Calculated properties

r2SCAN+rVV10 gives the reaction O-Hf(NEtMe)3* + H2O → O-Hf(NEtMe)2(OH)* + HNEtMe (co-reactant's ligand exchange; following O-H* + Hf(NEtMe)4 → O-Hf(NEtMe)3* + HNEtMe; the grafted Hf is bonded to two O of the surface) on a-InGaZnO4 surface, OH coverage 6.9 nm⁻² (1.16 nm² slab cell) (remark: one patch of a glass that a learned potential made; the reference surface relaxed to a lower form) a Hf–O distance for the bond formed in the reaction, in the product of 1.96 Å.
transition-state theory with Eckart tunneling on CCSD(T)//ωB97X-D3(BJ) gives the gas-phase formation of SiF3CH3 and CH4 from SiF2(CH3)2 and HF by protonolysis (remark: the same calculation in ωB97M-V missed its lab check on rates) a log10 of the high-pressure-limit rate constant (cm³ molecule⁻¹ s⁻¹) at 100 °C of -34.1, a log10 of the high-pressure-limit rate constant (cm³ molecule⁻¹ s⁻¹) at 200 °C of -29.7, a log10 of the high-pressure-limit rate constant (cm³ molecule⁻¹ s⁻¹) at 300 °C of -26.8 and a log10 of the high-pressure-limit rate constant (cm³ molecule⁻¹ s⁻¹) at 400 °C of -24.8.
HISS predicts that interstitial H defect near the a-SiO2/β-Ga2O3 interface with (010) orientation (1.6 Å inside a-SiO2 from interface 2, coordinated by 1 O (q = +1) or 1 Ga (q = -1)) (remark: one site in one model; a metastable level in HSE06; the H stays a proton, with its electrons on the stack's own atoms; its depth differs with its charge; the same calculation in HSE06 missed its lab check) has a Fermi-level position of the 0/-1 charge-state crossover above the β-Ga2O3 VBM of 3.63 eV.
rev-vdW-DF2//r2SCAN+rVV10 gives the ligand transfer O* + COF2 → O-COF* + F*, which hands F to a top Zr atom (originally bonded to 6 O) on uncovered monoclinic ZrO2 (-111) (lateral cell area of 1.33 nm²) (remark: not checked against measurements; a higher saddle may lie on the way; a lower path may exist; the ligand ends on another atom; the saddle covers only a later part of the step) a reaction barrier with respect to the adsorbed reactant of 0.14 eV and a saddle-point energy relative to the separated reactants of -1.36 eV.
ωB97M-V//ωB97X-D3(BJ) predicts that the entrance-channel complex of the gas-phase Ti(CH3)Cl3 + CH3 → Ti(CH3)Cl2 + CH3Cl abstraction (S = 1/2) (remark: not checked against measurements) has a H(298 K) − ΣH(free reactants, 298 K) of -8.5 kJ/mol.
rev-vdW-DF2 gives the reaction of Rh(acac)2* with O* to form Rh(CH3C(O)CHC(CH2)O)(acac)* and OH* on the Rh(100) surface (acac: acetylacetonate) a stretched C-H bond length in the TS geometry (bond breaking) of 1.38 Å, a hydrogen-oxygen distance in the activated complex (bond being formed) of 1.20 Å, a ν_imag of the transition state (magnitude, slab frozen) of 1142 cm⁻¹, a Bader charge on the adsorbate in the transition state (net) of -1.22 e and an E_ZPE(TS) − E_ZPE(IS) of -0.10 eV.
r2SCAN meta-GGA predicts that Zn2SnO4 (P4122) with Si on 12.5% of the Sn sites (1.5×10²¹ cm⁻³) (periodic array of neutral dopants, at the undoped r2SCAN lattice, no spin-orbit coupling) (remark: not checked against measurements) has a ratio of free-carrier concentration in the host bands to dopant concentration of 0.00.
DD-r2SCAN gives a vanadium substitutional on zinc in wurtzite ZnO (total magnetic moment 1 μB for q = +2 and 2 μB for q = +1) (remark: such values missed their lab check) a Franck–Condon relaxation energy in charge state +2 after a vertical transition from charge state +1 of 1.17 eV, a S (q = +2, from the q = +1 geometry) of 20, an effective phonon energy at charge +2, +2/+1 configuration coordinate of 56 meV, a Franck–Condon relaxation energy in charge state +1 after a vertical transition from charge state +2 of 1.22 eV, a S (q = +1, from the q = +2 geometry) of 22 and an effective phonon energy at charge +1, +2/+1 configuration coordinate of 53 meV.
r2SCAN+rVV10 predicts that the 10-cation-layer free-standing (001) slab of α-PbO2-structured SnO2 (Pbcn) (pristine surface, indexed using lattice parameters 4.7, 5.7 and 5.2 Å) (remark: not checked against measurements) has an average Bader charge on the cations of cation plane 1, counting inwards from the surface (mean of the two sides) of 2.47 e, an average Bader charge on the cations of cation plane 2, counting inwards from the surface (mean of the two sides) of 2.59 e, an average Bader charge on the cations of cation plane 3, counting inwards from the surface (mean of the two sides) of 2.59 e, an average Bader charge on the cations of cation plane 4, counting inwards from the surface (mean of the two sides) of 2.59 e and an average Bader charge on the cations of cation plane 5, counting inwards from the surface (mean of the two sides) of 2.59 e.
r2SCAN+rVV10 predicts that the reaction Fe(hfac)2* + F* → Fe vacancy + FeF(hfac)2(g) at a top Fe atom (originally bonded to 5 F) on FeF3(01-12) at its fivefold site (1.33 nm² cell) (remark: not checked against measurements; a state may be metastable; crowded by its periodic images) has an E_des of the etch product of 3.26 eV.
transition-state theory on r2SCAN+rVV10 predicts that the reaction Si-OH + HBr → Si-Br + H2O of one molecule with one Si-OH bond in amorphous SiO2 network averaging 1/6 OH group per Si atom (model stoichiometry Si36O75H6) (one typical bond, r(Si–O) = 1.61 Å, CN(attacked Si) = 4 O, CN(leaving O) = 1 H + 1 Si, θ at O = 121° relative to the bond) (remark: not checked against measurements; the glass is a bond-switching model; the highest of 2 saddles; includes a lasting rearrangement of the glass; a higher saddle may lie on the way; no tunnelling or back reaction) has a log10 of the reaction rate per bond in s⁻¹ at 400 °C, in equilibrium with the gas at 1 bar of -2.7 and a log10 of the reaction rate per bond in s⁻¹ at 900 °C, in equilibrium with the gas at 1 bar of 1.0.
r2SCAN on HSE06 geometries gives the Be_Al–Ti_Al center in wurtzite AlN in #186 (charge -1, spin 1/2, about Cs symmetry, nucleus: Al with 4 N at 1.88 to 1.90 Å, 2.94 Å from the atom with the most spin, mean of 2 alike) (remark: the sign means little, as η is near 1) a ²⁷Al quadrupolar coupling constant of -2.47 MHz.
r2SCAN+rVV10//rev-vdW-DF2 predicts that the reaction Ir(CH2CHCHCH2)Cp(g) + 1/2 CH3CH2OH(g) → Ir(s) + CpH(g) + CH2CHCHCH2(g) + 1/2 CH3CHO(g) (remark: this method missed its lab check, putting depositions too far uphill) has an electronic contribution to the reaction energy of -0.03 eV, a ΔrG at 200 °C, pi = 1 bar for every gas of -1.03 eV, a ΔrG at 300 °C, pi = 1 bar for every gas of -1.22 eV and a ΔrG at 400 °C, pi = 1 bar for every gas of -1.41 eV.
DFT-LDA predicts that zinc blende Zn0.67Mg0.33O with uncompensated vacancies on 4.17% of the O sites (stress-free, one quasi-random Zn32Mg16O46 cell) (remark: the same calculation in HSE06 missed its lab check) has a calculated bandgap (counting any defect levels) of 1.68 eV.
DFT (PBEsol) predicts that Ta diffusion along the coincidence interface of Ru(0001) with Ta-terminated WC-type TaN(0001) (surface cell ratio 16:13, misorientation 13.9°, ε1 = 2.2% and ε2 = 2.2% in TaN) (remark: the same calculation in r2SCAN missed its lab check; an idealized interface; metastable, as the host can rebuild around the defect) has an Em(Ta_Ru–V_Ru) along [2-1-10] of 2.64 eV and an Em(Ta_Ru–V_Ru) along [01-10] of 2.64 eV.
PBE0-D3(BJ)//ωB97X-D3(BJ) gives the gas-phase formation of GeH3Cl and HCl from GeH2Cl2 and H2 by protonolysis a ΔH_rxn at 298 K of 56.9 kJ/mol.
rev-vdW-DF2 gives the reaction cyclo[CH2CHCHCH2CHCHCHCH]* → cyclo[CCH2CHCHCHCHCH2CH]* + H* on Al/Cu-terminated θ-CuAl2(101) (remark: this method missed its lab check) a transition-state energy relative to the gas-phase reactant of 0.01 eV.
r2SCAN with HSE06 band edges predicts that Pd_i in cubic Dy2O3 in #206 (remark: a lower state may be missing) has a zero-phonon line for hole capture in charge state 0 of 2.85 eV, a lattice reorganization energy λ (h⁺ capture, initial q = 0) of 1.68 eV and a full width at half maximum of the emission band at room temperature for hole capture at charge 0 of 0.73 eV.
PBEsol on HSE06 geometries gives Ir_i in α-Al2O3 in #167 (charge 0, spin 1/2, about C1 symmetry, nucleus: Al with 4 O at 1.76 to 2.01 Å and 1 Ir at 2.18 Å, 2.18 Å from the atom with the most spin) (remark: this charge is never the stable one; the isotropic part lacks core polarization) a ²⁷Al isotropic hyperfine coupling constant of -38.0 MHz and an axial part b of the aluminum-27 hyperfine interaction (A∥ = A_iso + 2b) of -0.18 MHz.
r2SCAN+rVV10//rev-vdW-DF2 gives cyclo[CH(SiCl2)CHCHCHCH]* → cyclo[CH(SiCl)CHCHCHCH]* + Cl* on the Sc/Si-terminated ScSi(010) surface (axes c < a < b) (remark: not checked against measurements) a ΔE_rxn (species adsorbed separately) of -0.28 eV.
RPBE on r2SCAN geometries gives Ta on Ti's site in TiB2 in P6/mmm (remark: not checked against measurements; may not be converged with the cell's size) a dissolution energy of Ta with elemental bulk Ta and Ti as reference states of 0.71 eV.
optB86b-vdW on r2SCAN geometries gives In_Au in cubic AuAl2 in #225 (remark: not checked against measurements) a dissolution energy of In with elemental bulk In and Au as reference states of 2.29 eV.
r2SCAN molecular dynamics predicts that one impact of a neutral 50 eV Ar atom on fluorinated monoclinic HfO2(-111), with 18.3 F per nm², after adding 6.1 HF per nm² (along the surface normal, aiming point 0.1 Å from the uppermost Hf atom, trajectory missing F 1.6 Å above the top by 1.11 Å and F 1.2 Å above the top by 1.72 Å, 0 K slab, depth d > 0 below the host's highest atom, d < 0 above it) (remark: one trajectory, not a mean) has a projectile nearest-neighbour distance after 27.4 fs of 1.58 Å, a projectile nearest-neighbour distance after 37.3 fs of 2.14 Å, a projectile nearest-neighbour distance after 46 fs of 2.51 Å, a projectile nearest-neighbour distance after 54.6 fs of 2.07 Å and a projectile nearest-neighbour distance after 62.9 fs of 2.37 Å.
optB88-vdW//rev-vdW-DF2 gives the reaction Zr(C2H5)CpCl2* → ZrCpCl2* + C2H5* on Al-terminated D023-ZrAl3(110) (remark: the same calculation in rev-vdW-DF2 missed its lab check; a bond is so stretched that an adsorbate may be little more than its pieces) a forward activation barrier from the adsorbed reactant of 0.01 eV.